Task: estimate the r2SCAN ΔSCF on r2SCAN+rVV10 geometries result for a surface O atom (bonded to Hf, and to Ga of the adsorbate; 0.1 Å above the adsorbate-free surface's top heavy atom) beside the adsorbed product of the step O-H* + O-Ga(OH)2* → (O)2Ga(OH)* + H2O (earlier: GaMe3 binds at O-H and loses Me as CH4, then H2O replaces the grafted group's Me with OH, releasing CH4 (twice)) on hydroxylated monoclinic HfO2 (-111) facet with 2.3 terminal OH and 2.3 μ-OH groups per nm² (adsorbed at an areal density of 0.76/nm²) (remark: its lab check passed, but had no case like this; the product may have lower forms).
Answer: O 1s binding energy (referenced to the vacuum level of the adsorbate-free surface, calibrated to one measured line) 534.94 eV, oxygen 1s core-electron binding energy shift (ΔCEBE) from the same level in the substrate -0.26 eV, initial-state contribution to the O 1s core-level shift relative to the substrate peak -0.45 eV and final-state component of the O 1s CLS (referenced to the substrate line) 0.19 eV

Q: What does HSE06 ΔSCF on r2SCAN+rVV10 geometries give for a surface O atom (bonded to H and Si, and to In of the adsorbate; donating an H bond to O; 0.2 Å below the adsorbate-free surface's top heavy atom) beside the adsorbed product of the step O-H* + InMe3 → O-InMe2* + CH4 on SiO2(0001) (α-quartz, 9.7 geminal silanols/nm²) (adsorbed at an areal density of 0.70/nm²) (remark: its lab check passed, but had no case like this; the product may have lower forms)?
A: The O 1s binding energy (referenced to the vacuum level of the adsorbate-free surface, calibrated to one measured line) is 538.63 eV and the oxygen 1s core-electron binding energy shift (ΔCEBE) from the same level in the substrate is 0.65 eV.